Computed values

| formula | space group | case | method | result |
|---|---|---|---|---|
| hafnium | P6₃/mmc | rhodium diffusion by exchange with a vacancy, substitutional on the Hf site, paired with V_Hf | r²SCAN | magnetic moment of Rh (in the lowest state) 0 μB; relaxation volume (in the lowest state) -15.4 Å³; shortest Rh-Hf distance (in the lowest state) 2.62 Å |
| dititanium nitride | P4₂/mnm | rhodium interstitial migration | r²SCAN | magnetic moment of Rh (in the lowest state) 0 μB; relaxation volume (in the lowest state) 14.3 Å³; shortest Rh-Ti distance (in the lowest state) 2.27 Å; shortest Rh-N distance (in the lowest state) 2.64 Å |